At the DFT-HSE06 level, CaSn₄Te₅ (Cmmm) shows a calculated minimum direct energy gap of 0.68 eV.